DFT results

When gaseous YCl3(SMe2) is calculated with PBE0-D3(BJ), the shortest Y-Cl distance (centre to ligand) is 2.455 Å, the longest Y-Cl distance (centre to ligand) is 2.467 Å, the Y-S distance (centre to ligand) is 2.784 Å, the intrinsic atomic orbital charge on the central Y is 1.14 e and the Bader charge on the central Y is 2.11 e. We ran PBE0-D3(BJ) on the gas-phase reaction TeH(NCO) → TeH + NCO and found that its Te-N distance to the leaving ligand in the reactant is 2.007 Å, its total Wiberg-Mayer bond order to the leaving ligand is 0.80, its relaxed force constant of the bond that breaks is 258 N/m, its Bader charge on the leaving ligand in the reactant is -0.58 e and its electronic dissociation energy to unrelaxed fragments is 272 kJ/mol. We ran LC-ωPBE-D3(BJ)/SMD//B3LYP-D4 on the aqueous cleavage of the Hf-O bond of Hf(OH)2F-OHf(OH)3 (a cluster model of HfO2) by HCl (3 further explicit waters, etchant at 1 mol/L, its parts already together, a path on which the metal first binds the new group) (remark: this method missed its lab check; includes the metal's uptake of water; the metal may hold too few waters; forms with a further bridge, which can be much lower, were left out) and found that its Gibbs energy of the reactant complex relative to the separated reactants (25 °C) is -120.6 kJ/mol, its Gibbs energy of the first transition state relative to the separated reactants (Hf-Cl forms, 25 °C) is -105.8 kJ/mol, its Gibbs energy of the intermediate relative to the separated reactants (with the bond whole and a new group other than water on the metal, 25 °C) is -152.8 kJ/mol, its Gibbs energy of the second transition state relative to the separated reactants (Hf-O breaks, 25 °C) is -96.3 kJ/mol and its Gibbs energy of the product complex relative to the separated reactants (25 °C) is -105.6 kJ/mol. When an O atom (bonded to 3 In at 2.07 to 2.19 Å) in a-In–Ga–Zn–O with cation ratio In:Ga:Zn = 2:1:1 (defect-free, quenched sample 5) is calculated with r2SCAN with semicore states (remark: such values missed their lab check; a learned potential made the glass), the quadrupole coupling C_Q of ¹⁷O is 4.93 MHz.